{"compound": "vacuum-separated Hf₀.₅Zr₀.₅O₂ (110) slab containing 3 cation planes and constructed from the nonpolar orthorhombic structure (space group Pbcn)", "system": "Miller indices referred to a 5.0 × 5.7 × 5.2 Å cell, alternating Hf and Zr planes, clean surface", "method": "r²SCAN+rVV10", "remark": "not checked against measurements", "surface stress along the cell's 5.21 Å edge (positive if tensile) [N/m]": -3.17, "surface stress perpendicular to the cell's 5.21 Å edge (positive if tensile) [N/m]": -0.49, "magnitude of the shear surface stress along the cell's 5.21 Å edge [N/m]": 0.35}